PBEsol, harmonic run on trigonal lithium beryllium arsenide LiBe2As2 [P-3m1, #164] finished: lowest optical phonon at Γ (negative if imaginary) by PBEsol = 119 cm⁻¹, highest phonon at Γ without the LO shift by PBEsol = 499 cm⁻¹, lowest phonon among the waves that double the cell (negative if imaginary) by PBEsol = 48 cm⁻¹, most imaginary phonon (negative, or 0 if there is none) by PBEsol = 0 cm⁻¹, top of the phonon spectrum by PBEsol = 543 cm⁻¹, mean phonon frequency by PBEsol = 279 cm⁻¹
PBEsol, harmonic run on orthorhombic yttrium tin germanide YSnGe [Cmcm, #63], element: Sn finished: lowest optical phonon at Γ (negative if imaginary) by PBEsol = 66 cm⁻¹, highest phonon at Γ without the LO shift by PBEsol = 205 cm⁻¹, lowest phonon among the waves that double the cell (negative if imaginary) by PBEsol = 46 cm⁻¹, most imaginary phonon (negative, or 0 if there is none) by PBEsol = 0 cm⁻¹, top of the phonon spectrum by PBEsol = 207 cm⁻¹, mean phonon frequency by PBEsol = 131 cm⁻¹
PBEsol, harmonic run on rhombohedral perovskite PrNiO3 finished: lowest optical phonon at Γ (negative if imaginary) by PBEsol = 83 cm⁻¹, highest phonon at Γ without the LO shift by PBEsol = 601 cm⁻¹, lowest phonon among the waves that double the cell (negative if imaginary) by PBEsol = 65 cm⁻¹, most imaginary phonon (negative, or 0 if there is none) by PBEsol = 0 cm⁻¹, top of the phonon spectrum by PBEsol = 601 cm⁻¹, mean phonon frequency by PBEsol = 306 cm⁻¹
PBEsol, harmonic run on orthorhombic cesium rubidium gold antimonide CsRb3AuSb [Cmcm, #63], element: Cs finished: lowest optical phonon at Γ (negative if imaginary) by PBEsol = 17 cm⁻¹, highest phonon at Γ without the LO shift by PBEsol = 100 cm⁻¹, lowest phonon among the waves that double the cell (negative if imaginary) by PBEsol = -7 cm⁻¹, top of the phonon spectrum by PBEsol = 108 cm⁻¹